Simulation summary

| compound | space group | system | method | average volume per atom [A^3/atom] |
|---|---|---|---|---|
| PtRhNiAl3 | P4mm | -2.4% uniaxial strain along [110] | r²SCAN+rVV10 | 13.0 |